According to RPBE, Mn at the Σ11 (113)[1-10] symmetric tilt grain boundary in fcc Ir (one solute atom per 0.86 nm²) (remark: only its sign in r2SCAN was checked against measurements) has a Rice-Wang change in the work of separation per solute atom (negative if embrittling) (solute at its most stable site on either fracture surface) of -0.19 eV.
At the DFT (r2SCAN) level, interstitial H in the Σ9 (221)[1-10] symmetric tilt GB of CsCl-structure RuAl (solute coverage of one atom per 0.80 nm²) (remark: not checked against measurements) shows a Rice-Wang change in the work of separation per solute atom (negative if embrittling) (solute at its most stable site on either fracture surface) of -0.65 eV, a change in the work of separation per area (solute at its most stable site on either fracture surface) of -0.13 J/m² and a free-surface segregation energy from an interstitial site in bulk RuAl (negative if bound) (solute at its most stable site on either fracture surface) of -1.09 eV.
At the DFT (r2SCAN) level, Cl substituting for Rh at the Σ5 (310)[001] symmetric tilt grain boundary in RhAl with the CsCl structure (solute coverage of one atom per 0.84 nm²) (remark: not checked against measurements) shows a Rice-Wang change in the work of separation per solute atom (negative if embrittling) (solute at its most stable site on either fracture surface) of -4.32 eV, a change in the work of separation per area (solute at its most stable site on either fracture surface) of -0.82 J/m² and a free-surface segregation energy from a substitutional site in bulk RhAl (negative if bound) (solute at its most stable site on either fracture surface) of -6.89 eV.
According to DFT (PBEsol), S substituting for Ni at the (101) twin boundary in MnP-type NiSi (one solute atom per 1.01 nm²) (remark: not checked against measurements; the fracture surfaces are metastable) has a Rice-Wang change in the work of separation per solute atom (negative if embrittling) (solute at its most stable site on either fracture surface) of -2.22 eV.